Computed values

[PBEsol+SOC] FePd₂O₆ [P-31m, no. 162], sheet, 2-layer slab: largest spin moment on one atom = 1.785 μB, largest orbital moment on one atom, in size = 0.122 μB
[HSEsol] Sn₂Cr₃Se₈ [C2/m, no. 12]: largest spin moment on one atom = 3.424 μB
[HSE06+SOC] B8 BaO, Lu on the Ba site, substitution level 1/18: largest spin moment on one atom = 0.026 μB
[DFT (r2SCAN)] Cs₆Fe₂O₅ [Cm, no. 8]: largest spin moment on one atom = 3.248 μB